formula & symmetry & functional & lowest optical phonon frequency at Γ (imaginary shown as negative) [cm-1] \\
\hline
CsReN$_2$F$_2$ & No. 15 & PET-MAD-S 1.6 (machine-learned potential) & -89.70 \\
HfTa$_2$Ge$_2$Si$_4$ & No. 21 & PET-OMat-S (machine-learned potential) & 87.50 \\
MgGeN$_2$ & No. 156 & PBE & 158.1 \\
Nb$_2$VCN$_2$ & No. 139 & PET-OMat-S (machine-learned potential) & 59.86 \\
GaAlNP & No. 160 & MACE-MPA-0 (machine-learned potential) & 109.8 \\
ordered Cd$_{0.5}$Hg$_{0.5}$S$_{0.5}$Se$_{0.5}$ & No. 156 & LDA & 28.59 \\
W$_2$MoS$_3$Se$_3$ & No. 8 & PET-OMAD-S+D3(BJ) (machine-learned potential) & 93.88 \\
CoCu & P-3m1 & SevenNet-l3i5 (machine-learned potential) & 71.96 \\